atomic Cl adsorbed on α-cristobalite SiO2(101) with 4.9 OCH3 per nm², coverage 0.61 per nm²; HSE06-D3//r²SCAN+rVV10 (remark: not checked against measurements; at best metastable, as a reacted form is lower in r2SCAN+rVV10); adsorption energy (negative if bound) -0.56 eV; adsorption energy (against half a free Cl2 molecule) 0.76 eV